crystal & case & functional & remark & 0 K bond dissociation energy [eV] \\
\hline
reaction MoO$_{2}$I(g) → MoO$_{2}$(g) + I(g) & - & PBE0-D3(BJ)//ωB97X-D3(BJ) & not checked against measurements & 3.20 \\
IrCl2(OH) → IrCl2 + OH (gas phase) & - & B2GP-PLYP-D3(BJ)//ωB97X-D3(BJ) & not checked against measurements; a ground state's spin is unsure & 2.69 \\
the gas-phase dissociation GaHCl → GaCl + H & - & r2SCAN-D4//ωB97X-D3(BJ) & not checked against measurements & 1.12 \\
RhOCl2 → RhCl2 + O (gas phase) & - & PBE0-D3(BJ)//ωB97X-D3(BJ) & not checked against measurements & 3.37 \\
gas-phase dissociation AlMe2(tBu) → AlMe2 + tBu & - & B2GP-PLYP-D3(BJ)//ωB97X-D3(BJ) & not checked against measurements & 2.91 \\
the gas-phase dissociation GeF2Cl2 → GeFCl2 + F & - & PBE0-D3(BJ)//ωB97X-D3(BJ) & not checked against measurements & 4.98 \\
gas-phase dissociation GaH2(NHMe) → GaH2 + NHMe & - & r2SCAN-D4//ωB97X-D3(BJ) & not checked against measurements & 3.48 \\
reaction MoO$_{2}$(OH)(g) → MoO(OH)(g) + O(g) & - & PBE0-D3(BJ)//ωB97X-D3(BJ) & not checked against measurements & 6.10 \\
the gas-phase dissociation SnH3(OMe) → SnH3 + OCH3 & - & r2SCAN-D4//ωB97X-D3(BJ) & not checked against measurements & 3.02 \\
reaction ZnH(OH)(g) → Zn(OH)(g) + H(g) & - & CCSD(T)//ωB97X-D3(BJ) & not checked against measurements & 3.49 \\
reaction SnOF$_{2}$(g) → SnOF(g) + F(g) & - & PBE0-D3(BJ)//ωB97X-D3(BJ) & not checked against measurements & 3.52 \\
unimolecular decomposition of H$_{2}$S$_{2}$ to 2 SH in the gas phase & parent molecule: disulfane & B2GP-PLYP-D3(BJ)//ωB97X-D3(BJ) & not checked against measurements & 2.56 \\
reaction SnH(NH$_{2}$)$_{3}$(g) → Sn(NH$_{2}$)$_{3}$(g) + H(g) & - & r2SCAN-D4//ωB97X-D3(BJ) & not checked against measurements & 2.74 \\
gas-phase dissociation BCl3(OMe2) → BCl3 + Me2O & - & ωB97M-V//ωB97X-D3(BJ) & not checked against measurements & 0.54 \\
gas-phase dissociation SiF3(NHMe) → SiF3 + NHMe & - & r2SCAN-D4//ωB97X-D3(BJ) & not checked against measurements & 4.46 \\
the gas-phase dissociation WF2(NH2) → WF2 + NH2 & - & B2GP-PLYP-D3(BJ)//ωB97X-D3(BJ) & not checked against measurements; a ground state's spin is unsure & 3.85 \\
gas-phase dissociation Si(nPr)(OMe) → Si(nPr) + OCH3 & - & B2GP-PLYP-D3(BJ)//ωB97X-D3(BJ) & not checked against measurements & 4.67 \\
the gas-phase dissociation SnEt3Cl → SnEt2Cl + C2H5 & - & ωB97M-V//ωB97X-D3(BJ) & not checked against measurements & 2.74 \\
gas-phase dissociation InMe3(CO) → InMe2(CO) + CH3 & - & r2SCAN-D4//ωB97X-D3(BJ) & not checked against measurements & 2.45 \\
gas-phase dissociation SnMeBr2 → SnMeBr + Br & - & PBE0-D3(BJ)//ωB97X-D3(BJ) & not checked against measurements & 2.11 \\
reaction La(SiH$_{3}$)Cl$_{2}$(g) → LaCl$_{2}$(g) + SiH$_{3}$(g) & - & PBE0-D3(BJ)//ωB97X-D3(BJ) & not checked against measurements & 2.32 \\
the gas-phase dissociation InFBr2 → InFBr + Br & - & CCSD(T)//ωB97X-D3(BJ) & not checked against measurements & 3.15 \\
the gas-phase dissociation Hthd → (CH3)2CC(OH)CHC(O)C(CH3)3 + CH3 & parent molecule: 2,2,6,6-tetramethyl-3,5-heptanedione (enol) & PBE0-D3(BJ)//ωB97X-D3(BJ) & not checked against measurements & 2.96 \\
reaction Si(NH$_{2}$)$_{4}$(g) → Si(NH$_{2}$)$_{3}$(g) + NH$_{2}$(g) & - & PBE0-D3(BJ)//ωB97X-D3(BJ) & not checked against measurements & 4.64 \\